At the r²SCAN+D3(BJ) level, C2F6O3 (space group P-1) (at 6 GPa) shows a longest center-to-vertex distance in the O coordination polyhedron of 1.423 Å and a ΔV/V of -21.63 %.

At the HSE level, Co2MoSi3 (space group P-4m2, No. 115) shows a bulk elastic modulus of 218 GPa.

According to SevenNet-l3i5 (machine-learned potential), Au6Ag (space group P4/mmm, No. 123) has a lowest zone-center optical phonon frequency (negative if imaginary) of 41.62 cm^-1.

At the r²SCAN level, B19 VPt (space group Pmma) (-1.6% uniaxial strain along [010]) shows a D(E) averaged from about 0.2 eV below to about 0.2 eV above E_F of 0.958 states/eV per atom, a mean magnitude of the group velocity on the Fermi surface of 3.319 10⁵ m/s, a total energy per atom referenced to zero strain of 6.081 meV/atom and a uniaxial stress (+ tensile, − compressive) of -8.646 GPa.

At the r²SCAN level, K2Li2TiSe4 (space group C222, No. 21) shows a lowest zone-center optical phonon frequency (negative if imaginary) of 30.52 cm^-1, a relative permittivity ε_r (electronic contribution, averaged over directions) of 4.003 and an orientationally averaged refractive index in the long-wavelength limit of 2.001.

At the PET-OMat-S (machine-learned potential) level, Mg3Y3IrSi2 (space group P-62m, No. 189) (remark: without LO-TO splitting) shows a highest optical phonon frequency at Γ of 307 cm^-1.

According to GGA-PBEsol, RuAl2 (space group Fddd, No. 70) has a lowest zone-center optical phonon frequency (negative if imaginary) of 130.4 cm^-1.

At the r²SCAN level, LaYRu2Ge2Si4 (space group Amm2) shows a lowest zone-center optical phonon frequency (negative if imaginary) of 91.75 cm^-1.

At the r²SCAN level, AuB3 (space group P-6m2, No. 187) shows a c-axis resistivity scaling figure of merit (ρ_0λ) of 35.07 10⁻¹⁶ Ω m².

At the GGA-PBEsol level, CsBeAs (space group P-6m2, No. 187) shows a reciprocal of the direction-averaged inverse hole effective mass of 0.378 mₑ, a G_VRH of 28.09 GPa, a Hill-averaged Young's modulus of 68.17 GPa, an elastic constant C11 of 101.2 GPa and an elastic constant C12 of 26.54 GPa.

According to TM, KInC2O6 (space group R-3, No. 148) (+1.6% biaxial strain in the (0001) plane) has a total energy per atom referenced to zero strain of 1.904 meV/atom and an average in-plane stress (tensile positive) of 1.568 GPa.

At the GGA-PBEsol level, CsRb2AgF4 (space group Imm2) shows a relative permittivity ε_r (electronic contribution, averaged over directions) of 2.545 and an orientationally averaged refractive index in the long-wavelength limit of 1.595.

According to r²SCAN, AgNi2VS4 (space group P-42m) (+1.2% uniaxial strain along [110]) has a lowest zone-center optical phonon frequency (negative if imaginary) of 57.21 cm^-1.

At the PET-OMAD-S (machine-learned potential) level, LiZrRuBi (space group F-43m, No. 216) (remark: without LO-TO splitting) shows a highest optical phonon frequency at Γ of 354 cm^-1.

At the GGA-PBEsol level, Ta6Cr2MoCo3 (space group Immm, No. 71) shows a D(E) averaged from about 0.4 eV below to about 0.4 eV above E_F of 0.741 states/eV per atom, a spin polarisation near the Fermi level of 21.74 %, a G_VRH of 93.13 GPa, a Hill-averaged Young's modulus of 247.0 GPa, a largest single-site spin moment (m_max) of 0.948 Bohr magnetons and an isotropic Poisson ratio (VRH) of 0.326.

According to r²SCAN, Al5As2Sb3 (space group R-3m) (-1% biaxial strain in the (11-20) plane) has a lowest zone-center optical phonon frequency (negative if imaginary) of 46.66 cm^-1.